Calculated properties

We ran HSE06 ΔSCF on r2SCAN geometries on an In atom (with a share of the trapped electrons; neighbours O at 2.15, 2.20, 2.24, 2.27 and 2.44 Å; nearest metal In at 2.93 Å; 1.95 Å from the defect) at an O vacancy (charge 0; the missing O was bonded to 3 In and 1 Zn; nearest metals In at 2.0 Å, In at 2.1 Å, Zn at 2.5 Å, In at 2.7 Å and Zn at 2.9 Å) in amorphous indium gallium zinc oxide with an atomic ratio of In:Ga:Zn = 3:1:1 (remark: not checked against measurements; a learned potential made the glass; it may ionize in a larger cell) and found that its In 3d core-level binding energy shift relative to the In average in the defect-free film is -0.70 eV.

We ran B3LYP-D4/C-PCM on the aqueous Zr(OH)<sub>3</sub>-OZr(OH)<sub>3</sub> + H<sub>3</sub>PO<sub>4</sub> reaction (Zr–O cleavage, ZrO<sub>2</sub> cluster model) (1 M etchant, 2 more waters treated explicitly, bond from the metal to the incoming group forms first) (remark: this method missed its lab check; another path, with a much lower barrier, may be taken instead; the metal has fewer neighbors than in many solids, so may react far more easily than its film; the metal may hold too few waters; ωB97M-V's barriers on metals are below measured ones; forms with a further bridge, which can be much lower, were left out) and found that its Gibbs free energy increase at 25 °C between the two points that define the ωB97M-V barrier is 34.4 kJ mol⁻¹.

When the etch step (*N)2(*NH)GeF + HCl(g) → (*N)2GeClF···*NH2 (HCl adding across the Ge-N back bond (to *NH); Ge in place of the reacting Si atom) on β-Si<sub>3</sub>N<sub>4</sub>(0001) with NH<sub>2</sub> and NH coverages of 6.0 and 6.0 nm⁻² (lateral cell size: 1.50 nm²) is calculated with transition-state theory on HSE06-D3(BJ)//r2SCAN+rVV10 with a CCSD(T) cluster correction (remark: r2SCAN+rVV10 missed its lab check on barriers; a higher saddle may lie on the way), the log10 of the reaction rate per free site in s⁻¹ from the gas phase at 1 Torr and 250 °C is -1.8 and the log10 of the reaction rate per free site in s⁻¹ from the gas phase at 1 Torr and 600 °C is 0.0.

When a Zn atom (bonded to 4 O; 1.72 Å from the defect) at an O vacancy (charge +2; the missing O was bonded to 1 Ga and 3 Zn; nearest metals Zn at 1.7 Å, Ga at 2.3 Å, Ga at 2.6 Å, Zn at 2.8 Å and Zn at 2.8 Å) in amorphous In-Ga-Zn oxide (In:Ga:Zn = 1:3:6) is calculated with DFT-r2SCAN (remark: such values missed their lab check; a learned potential made the glass; includes a lasting rearrangement of the glass), the ⁶⁷Zn C_Q is 38.3 MHz and the electric-field-gradient (EFG) asymmetry η is 0.24.

When B at the Cu(111)/TaN(0001) coincidence interface with N-terminated WC-type TaN (one solute per 0.66 nm² of interface, lattice-matched at 4:3 surface cells with a 30° twist, mismatch strain of -0.6% and -0.6% taken up by TaN) is calculated with RPBE (remark: not checked against measurements; an idealized interface, with no sites tried inside the TaN), the E<sub>seg</sub> at the most stable segregation site, relative to an interstitial site in bulk Cu (negative if bound) is -1.35 eV.

When the gas-phase dissociative electron attachment e⁻ + Ti(C5Me5)H3 → Ti(C5Me5)H2⁻ + H is calculated with B2GP-PLYP-D3(BJ)//ωB97X-D3(BJ) (remark: not checked against measurements), the thermochemical onset at 0 K is 1.90 eV.

We ran DFT-HSE06 on a substitutional Ti impurity at the Ga site neighboring a substitutional Be impurity at the Ga site in β-Ga<sub>2</sub>O<sub>3</sub> (charge +1, spin 1/2, on the Ga site with 4 O at a mean 1.84 Å and the Ga site with 6 O at a mean 2.00 Å, about Cs symmetry, nucleus: Be with 4 O at 1.59 to 1.92 Å, part of the defect, 1.92 Å from the atom with the most spin) and found that its smallest-magnitude principal ⁹Be hyperfine value is 0.26 MHz, its principal ⁹Be hyperfine coupling of middle magnitude is 3.55 MHz and its principal ⁹Be hyperfine coupling largest in magnitude is 3.58 MHz.

We ran BEEF-vdW on rev-vdW-DF2 geometries on an ordered monolayer of the phosphonic acid C8H19O3P (R-PO(OH)2 → RPO3* + H2, R = octyl) on unfunctionalized RuAl(110) (areal density 3.99 nm⁻², 1-molecule supercell) (remark: this kind of calculation missed its lab check; r2SCAN+rVV10's magnetism here may be an artefact; such changes were mostly too negative) and found that its overlayer-induced change in work function ΔW is -1.17 eV.

When one N2 molecule in amorphous Si<sub>44</sub>O<sub>66</sub> cell representing SiOₓ at x = 1.5 is calculated with rev-vdW-DF2 on r2SCAN+rVV10 geometries (remark: not checked against measurements; the glass is a bond-switching model; in some cells a lower site may be missing), the E<sub>sol</sub> (most stable site, vs. free gas, < 0 if bound, median of 5 cells) is -0.25 eV.

When an O atom (bonded to 1 Ga and 3 Zn at 1.88 to 2.19 Å) in amorphous Ga-Zn oxide (Ga:Zn = 1:1) (defect-free, quenched sample 4) is calculated with HSE06 on r2SCAN geometries (remark: such values missed their lab check; a learned potential made the glass), the NQCC C_Q for ¹⁷O is -3.35 MHz.

When gaseous Nb(O)H(OiPr)2⁻ (doublet, anion of: hydridodiisopropoxooxoniobium) is calculated with ωB97X-D3(BJ), the θ<sub>max</sub>(O–Nb–O) is 119 degrees.

When a substitutional As impurity at the Al site in α-Al<sub>2</sub>O<sub>3</sub> in R-3c (total magnetic moment 1 μB for q = -1 and 0 μB for q = -2) is calculated with DFT-r2SCAN (remark: such values missed their lab check), the Franck–Condon energy E<sub>FC</sub> in final charge state -1, from the ground-state geometry of initial charge state -2 is 1.66 eV, the Huang–Rhys factor S for relaxation in charge state -1 from the geometry of charge state -2 is 36, the ħΩ (charge -1, -1/-2 configuration coordinate) is 39 meV, the Franck–Condon energy E<sub>FC</sub> in final charge state -2, from the ground-state geometry of initial charge state -1 is 1.50 eV, the Huang–Rhys factor S for relaxation in charge state -2 from the geometry of charge state -1 is 33 and the ħΩ (charge -2, -1/-2 configuration coordinate) is 37 meV.

When wurtzite Al<sub>0.75</sub>Sc<sub>0.25</sub>N co-doped with Hf on 4.17% of cation sites and C on 4.17% of anion sites (zero stress, single Al<sub>34</sub>Sc<sub>12</sub>Hf<sub>2</sub>C<sub>2</sub>N<sub>46</sub> SQS, homogeneous polarization switching via the nonpolar h-BN-like phase) is calculated with DFT-PBEsol (remark: not checked against measurements), the energy barrier for polarization reversal is 72.9 meV per formula unit, the energy offset of the reversed-polarization state from the starting state, without dopant migration is 1.0 meV per formula unit and the P<sub>sp</sub> (half the switching charge along c) is 108.2 μC cm⁻².

When a substitutional Si impurity at the Hf site neighboring a substitutional Al impurity at the Hf site in baddeleyite-type HfO<sub>2</sub> (charge 0, spin 1/2, about C1 symmetry, nucleus: Al with 6 O at 1.86 to 2.01 Å, part of the defect, 4.95 Å from the atom with the most spin) is calculated with DD-PBE0 on HSE06 geometries (remark: a lower, rearranged state exists), the ²⁷Al quadrupolar coupling constant is 5.91 MHz and the local spin population from Voronoi analysis is 0.000 electrons.

When O interstitial defect in amorphous InGaZnO<sub>4</sub> (site whose relaxed q = 0 state is a peroxy group, bonds in Å: first O to Ga 1.88 and Zn 2.07, second O to Zn 2.00 and 2.22) is calculated with DFT-HSE06 (remark: a learned potential made the glass; not checked against measurements, and a related check on crystals missed; a single hole may be bound too weakly; one site in one model; includes a lasting rearrangement of the glass; a lower form of another sort isn't counted), the (0/−) acceptor level below the conduction band is 0.86 eV and the (0/−) acceptor level above the valence band is 1.72 eV.

When the reaction BH3(g) → BH2* + H* (dissociative adsorption) at two bonded surface atoms (bare C and bare C) on otherwise H-passivated C(110) diamond surface (1.07 nm² simulation cell) is calculated with HSE06-D3(BJ)//r2SCAN+rVV10 (remark: not checked against measurements), the precursor-state adsorption energy before reaction (negative = bound) is -1.51 eV and the overall reaction energy, from the separated reactants to the product is -3.31 eV.

When V_Si near the interface of SiO<sub>2</sub> on a strain-relaxed Si<sub>0.5</sub>Ge<sub>0.5</sub>(001) substrate (0.8 Å into the Si0.5Ge0.5 from interface 2, at a site bonded to 1 Ge + 2 O + 1 Si) is calculated with DFT-HSE06 (remark: one site in one model; includes a wider rearrangement of the stack; this method missed its lab check), the effective Hubbard correlation energy U of the defect at charge +1 is 0.09 eV.

We ran DFT-PBEsol on Ta diffusion along the Σ7 (21-30)[0001] symmetric tilt grain boundary in hcp Ru (remark: the same calculation in r2SCAN missed its lab check) and found that its E(substitutional Ta) − E(most stable Ta state there) is 0.00 eV, its relative energy of the substitutional Ta–vacancy pair on Ru sites, referenced to the most stable Ta state there is 1.36 eV and its Ta interstitial(cy) energy relative to the Ta ground-state configuration there is 1.18 eV.

We ran LAK on r2SCAN geometries on an O atom (bonded to 4 In; 2.71 Å from the defect) at an O vacancy holding one H (charge -1; as H on metal; the missing O was bonded to 2 In and 2 Zn; nearest metals In at 2.2 Å, In at 2.3 Å, Zn at 2.4 Å, Ga at 2.9 Å and Zn at 3.0 Å) in amorphous indium gallium zinc oxide with an atomic ratio of In:Ga:Zn = 2:1:3 (remark: such values missed their lab check; a learned potential made the glass; it may ionize in a larger cell; metals trap two of the electrons, and in HSE06 such forms are almost never as stable as charge +1; the sign means little, as η is near 1) and found that its NQCC C_Q for ¹⁷O is 2.09 MHz.

When an isolated Fe adatom on a 1T-HfS<sub>2</sub> monolayer is calculated with r2SCAN+rVV10, the shortest distance to an S atom at the most stable adsorption site is 2.22 Å, the z<sub>ad</sub> − z<sub>top</sub>(clean) at the lowest-energy site is 0.53 Å, the atoms-in-molecules (AIM) charge at the lowest-energy site is 0.56 e and the adatom local spin magnetic moment, magnitude, by Hirshfeld analysis at the energetically most favourable site is 2.46 Bohr magnetons.

When the surface reaction CH<sub>3</sub>CH<sub>2</sub>OH_ads → CH<sub>2</sub>CH<sub>2</sub>OH_ads + H_ads on Rh(111) with 9.9 × 10¹⁴ cm⁻² of preadsorbed F (periodic surface cell of 1.01 square nanometres) is calculated with harmonic transition-state theory on optB88-vdW//rev-vdW-DF2 (remark: the same calculation in rev-vdW-DF2 missed its lab check on clean surfaces' barriers; any barrier to entering the layer is left out), the log10 of the reactive sticking probability at 300 °C, assuming no blocking by the layer is 0.0.

When one impact of a neutral 25 eV Cl atom on bare TiN(100) (incident along the normal, aimed at a point 0.1 Å from the highest Ti atom, on a line that passes 0.10 Å from Ti 0.2 Å below the top and 0.10 Å from N 2.2 Å below the top, slab at 0 K, at the moment of the greatest force on the projectile) is calculated with r2SCAN+rVV10 on r2SCAN geometries (remark: not checked against measurements; one trajectory, not a mean), the P.E. w.r.t. the resting slab and a non-interacting projectile is 16.26 eV.

We ran r2SCAN on HSE06 geometries on Y on Ge's site in rutile GeO2 in P42/mnm (charge 0, spin 1/2, about Cs symmetry, nucleus: O with 3 Ge at 1.88 to 1.93 Å, 2.58 Å from the atom with the most spin, mean of 2 alike) and found that its nuclear quadrupole coupling constant of ¹⁷O is 7.00 MHz and its local spin population from Voronoi analysis is 0.051 electrons.

When the gas-phase dissociative ionization e⁻ + Ru(CO)4(py) → Ru(CO)3(py) + CO⁺ + 2 e⁻ (py: pyridine) is calculated with PBE0-D3(BJ)//ωB97X-D3(BJ) (remark: not checked against measurements), the thermochemical onset at 0 K is 15.23 eV.

We ran DFT (LDA) on wurtzite GaN alloyed with Sr and Ti at 25% and 25% of the cation sites, respectively (σ = 0, single SQS configuration, Ga<sub>24</sub>Sr<sub>12</sub>Ti<sub>12</sub>N<sub>48</sub>) (remark: not checked against measurements) and found that its lattice parameter a is 3.377 Å and its unit-cell edge c is 5.289 Å.

When a substitutional S impurity at the O site neighboring a substitutional Hf impurity at the Si site in alpha-quartz SiO<sub>2</sub> in P3<sub>2</sub>21 (charge -1, spin 1/2, about C1 symmetry, nucleus: O with 2 Si at 1.60 to 1.64 Å, 3.46 Å from the atom with the most spin) is calculated with DD-PBE0 on HSE06 geometries (remark: this charge is never the stable one), the ¹⁷O isotropic hyperfine coupling constant is -89.3 MHz, the ¹⁷O anisotropic HFCC A<sub>aniso</sub> (A∥ = A<sub>iso</sub> + 2A_aniso) is -4.01 MHz, the nuclear quadrupole coupling constant of ¹⁷O is -5.33 MHz and the local spin population from Voronoi analysis is 0.068 electrons.

We ran HSE06 on r2SCAN geometries on an O atom (bonded to 2 Ga and 1 Zn; 2.48 Å from the defect) at an O vacancy holding two H (charge +2; as one H on metal and a hydroxyl; the missing O was bonded to 2 Ga and 1 Zn; nearest metals Ga at 1.8 Å, Ga at 2.1 Å, Zn at 2.5 Å, Ga at 2.9 Å and Ga at 3.1 Å) in Ga-Zn-O in the amorphous phase (Ga:Zn at. ratio 5:1) (remark: such values missed their lab check; a learned potential made the glass) and found that its NQCC C_Q for ¹⁷O is 5.47 MHz.

When an O atom (bonded to 1 Ga and 2 Zn; 3.47 Å from the defect) at an O vacancy (charge 0; the missing O was bonded to 1 Ga and 2 Zn; nearest metals Zn at 1.3 Å, Ga at 1.6 Å, Zn at 1.7 Å, Zn at 3.4 Å and Ga at 3.5 Å) in amorphous Ga-Zn oxide (Ga:Zn = 1:2) is calculated with HSE06 on r2SCAN geometries (remark: such values missed their lab check; a learned potential made the glass), the NQCC C_Q for ¹⁷O is 5.27 MHz.

When an intact Si–N bond near the interface between Si<sub>3</sub>N<sub>4</sub> and Si(001) (1.8 Å into the amorphous Si3N4 from interface 1, total charge 0, reaction: among the atoms of Si-N + H2, a step that breaks H-H and forms Si-H, Si-H and N-H) is calculated with DFT-r2SCAN (remark: one path at one site in one model; not checked against measurements), the reaction energy is 1.09 eV.

We ran LAK with a full core hole on r2SCAN geometries on the mean spectrum of 56 random O atoms in amorphous In2O3 (defect-free, 1 eV broadening, energy scale calibrated to ZnO's measured peak) (remark: such values missed their lab check; a learned potential made the glass) and found that its O K-edge onset energy (σ = 0.25 Mb) is 531.46 eV, its center of gravity of the O K-edge absorption from 528 to 548 eV is 538.22 eV, its O K-edge XAS peak position (1st of 2 peaks) is 533.4 eV and its O K-edge photoabsorption peak location (no. 2 of 2) is 537.9 eV.

When a Ga vacancy near the interface of HfO2 on GaN(0001) (1.6 Å into the GaN from interface 2, the N face, (000-1), of GaN against HfO2, at a site bonded to 4 N) is calculated with DFT-r2SCAN (remark: one site in one model; the defect moves or rebonds away from this site; includes a wider rearrangement of the stack; not converged with the cell's size; the same calculation in HSE06 missed its lab check), the effective Hubbard correlation energy U of the defect at charge +3 is -0.02 eV.

When Al on Zr's site in a stack of amorphous ZrO<sub>2</sub> between TiN(001) electrodes with 5.2 more O per nm² (2.5 Å from the terminating plane of the electrode at interface 1, local bonding 1 N + 6 O, density per area 8.6×10¹³ cm⁻²) is calculated with DFT-HSE06 (remark: one site in one model; includes a wider rearrangement of the stack; only its sign was checked against measurements), the change in electron barrier height, ΔΦ<sub>B</sub>,n (positive = higher EWF) is 0.18 eV.